Computed values

r2SCAN with spin-orbit coupling, by independent particles and with the shift to G0W0's gap run on Mg3Nb6O11 (space group P-3m1), gap: G0W0, wavelength: 589, thickness: 500 finished: spread of the onset of absorption between polarisations with spin-orbit coupling = 0.00 eV, limiting solar efficiency of a film 500 nm thick with spin-orbit coupling = 17.9 %, electronic permittivity by independent particles with spin-orbit coupling = 7.87
r2SCAN with spin-orbit coupling, by independent particles and with the shift to HSE06's gap run on HgCd2Se2S (space group Imm2), gap: HSE06, wavelength: 589, thickness: 500 finished: spread of the onset of absorption between polarisations with spin-orbit coupling = 0.03 eV, absorption coefficient at 589 nm with spin-orbit coupling = 8.08 per μm, limiting solar efficiency of a film 500 nm thick with spin-orbit coupling = 29.7 %, electronic permittivity by independent particles with spin-orbit coupling = 6.99